Computed values

crystal, space group, system, method, remark, result
"GaN in the flat-layer P6_3/mmc-type hexagonal structure (planarity imposed), 8.33% of cation sites occupied by Y", -, "clamped to the wurtzite phase's (0001) plane at +2% biaxial strain, one quasi-random Ga44Y4N48 cell", r²SCAN, not checked against measurements, cell length a 3.304 Å; c-axis length 4.929 Å
cyclic adsorbate cyclo[CH2CH2CH2CH2CH2] on an Ir(211) slab, -, -, rev-vdW-DF2, this method missed its lab check on binding energies, adsorption free energy in the harmonic approximation at 200 °C and 10 Pa 0.38 eV; adsorption free energy in the harmonic approximation at 300 °C and 10 Pa 0.62 eV; adsorption free energy in the harmonic approximation at 400 °C and 10 Pa 0.86 eV
"dissociative attachment of a free electron to Hf(O)H (gas phase, products HfO⁻ and H)", -, -, r2SCAN-D4//ωB97X-D3(BJ), not checked against measurements, 0 K thermochemical threshold energy 1.68 eV
tetragonal Ru2Al3, "I4/mmm, tetragonal", "F_i, under 1 bar of F2, if no compound forms", RPBE on rescaled r2SCAN geometries, not checked against measurements, log10 of the fluorine solubility (atoms per host atom) at 100 °C -5.4; log10 of the fluorine solubility (atoms per host atom) at 400 °C -4.6; log10 of the fluorine solubility (atoms per host atom) at 800 °C -4.2
(10-12) hexagonal WAl5 surface, "P6_322, hexagonal", outer planes as cut: AlW/Al2/Al2/Al2 at depths of 0.0/0.5/1.0/1.5 Å, optB88-vdW//rev-vdW-DF2, not checked against measurements, vacuum work function 4.22 eV
"initially clean, siloxane-terminated α-quartz SiO2(0001) surface after adsorption of 1.4 HF molecules per nm²", -, 1.44 nm² cell, r2SCAN+rVV10, "a rebuilt layer, which a real surface needn't reach", "mean QTAIM (Bader) atomic charge in the starting surface, surface O subsequently bonded to 1 added H -1.68 e; avg. Bader partial charge, surface O carrying 1 added H, after modification -1.49 e; mean d(O–Si) of intact back bonds, pre-modification, surface O receiving 1 added H 1.623 Å; mean O–Si back-bond length after modification, intact back bonds of surface O bonded to 1 added H 1.602 Å"
hexagonal MoP, "P-6m2, hexagonal", "V_P (q = 0), rich limits set by the pure elements or spontaneous vacancies, ignoring other compounds", r²SCAN, not checked against measurements, formation energy in the Mo-rich limit 1.79 eV; formation energy in the P-rich limit 3.21 eV
amorphous indium gallium zinc oxide with an atomic ratio of In:Ga:Zn = 10:1:1, -, "O atom (bonded to 3 In; 3.29 Å from the defect) at an O vacancy (charge +2; the missing O was bonded to 4 In; nearest metals In at 2.1 Å, In at 2.3 Å, In at 2.7 Å, In at 2.9 Å and In at 3.2 Å)", r²SCAN, "not checked against measurements; a learned potential made the glass; without the cell's charged background, about 0.2 eV higher per unit of positive charge; with the core hole its sign may differ", "initial-state O 1s core-level binding energy shift relative to the O average in the defect-free film -0.15 eV; O 1s binding energy shift in the initial-state approximation, relative to the same atom without the defect -0.05 eV"